Computed values

compound & symmetry & method & result \\
\hline
Ba$_3$SrSc$_2$Ta$_2$O$_{12}$ & No. 224 & r2SCAN & electronic dielectric constant 4.49; lowest zone-center optical phonon frequency 63 1/cm; highest zone-centre vibrational frequency including the LO shift 828 1/cm; mean wavenumber of the polar vibrational modes 110 1/cm; lowest principal value of static ε$_r$ 47.8 \\
tetragonal barium tungstate & - & r²SCANh & electronic dielectric constant 3.17; lowest zone-center optical phonon frequency 63 1/cm; highest zone-centre vibrational frequency including the LO shift 955 1/cm \\
barium strontium titanium oxide BaSr$_7$Ti$_8$O$_{24}$ & No. 221 & r²SCANh & electronic dielectric constant 5.28; lowest zone-center optical phonon frequency -107 1/cm; highest zone-centre vibrational frequency including the LO shift 848 1/cm \\
LuCdF5 & Cc & PBE0 & electronic dielectric constant 2.42; lowest zone-center optical phonon frequency 68 1/cm; highest zone-centre vibrational frequency including the LO shift 544 1/cm \\